Computed values

Formula  Space group  System  Theory  Seebeck coefficient at 600 K and an electron concentration of 10¹⁸ cm⁻³ in the constant relaxation time approximation [μV K⁻¹]  S (CRTA, p = 10¹⁸ cm⁻³, T = 600 K) [μV K⁻¹]
SrCaSn intermetallic  #62  temperature: 600, doping: 18  a constant relaxation time in r2SCAN with spin-orbit coupling  -454  420